DFT results

Q: What does DFT (PBEsol) give for Cd1 Co1 Mg1 O3 [P3m1]?
A: The electronic DOS in a window of about ±0.4 eV centered on the Fermi energy is 0.385 states/eV per atom, the spin polarisation near the Fermi level is -82.14 % and the maximum spin magnetic moment on a single atom is 2.570 Bohr magnetons.

Task: estimate the DFT (LDA) result for Al1 B1 N2 [P4̄m2] (remark: without LO-TO splitting).
Answer: highest-frequency Γ mode without LO–TO splitting 952 cm⁻¹

Q: What does DFT (PBE) give for As2 Ga3 In1 N2 [Pm]?
A: The electronic DOS in a window of about ±0.2 eV centered on the Fermi energy is 0.126 states/eV per atom.

Q: What does HSE06@PBE give for MgS [P3m1] (+2% biaxial strain in the (0001) plane)?
A: The computed Eg is 4.08 eV.

Task: estimate the r2SCAN+SOC result for HgGeSb2 [R3m] (+1.6% uniaxial strain along [0001], other dimensions held).
Answer: electronic DOS in a window of about ±0.2 eV centered on the Fermi energy 0.281 states/eV per atom

Q: What does HSE06@PBE give for Zn5S2SeTe2 [C222]?
A: The computed Eg is 1.79 eV.

Q: What does PBEsol0 give for Sr2GeMnO6 [P-3m1] (at 1.5 GPa) (remark: not the ground state)?
A: The computed Eg is 4.65 eV.

Q: What does DFT (r2SCAN) give for Nb1 O10 P2 Ta1 [Pm] (remark: doubtful: the result may have an error that comes from the set-up or the analysis)?
A: The P-site bond distance averaged over the first neighbor shell is 1.747 Å.